Calculated properties

trigonal PbAs2O6 (space group P-31m) / r2SCAN meta-GGA / formation energy -1.39 eV per atom
rhombohedral SiPH6I (space group R3m) / r²SCAN+D4 / total magnetic moment per atom 0.00 μ_B/atom
tetragonal rubidium aluminum fluoride (RbAl2F7) (space group P4/mmm) / r2SCAN meta-GGA / ρ_calc 3.42 g/cm3 / decomposition energy (negative if stable) 52 meV atom⁻¹ / cohesive energy E_c 5.10 eV per atom
rhombohedral intermetallic LiSr2Ir3 (space group R-3m) / r2SCAN meta-GGA / maximum magnetic moment on an individual atom 0.50 μB / magnetic polarization J 0.13 T / magnitude of the spin polarization at the Fermi level 33 % / magnetic energy difference ΔE = E_other − E_FM (lowest-energy other order) 0.0 meV per magnetic atom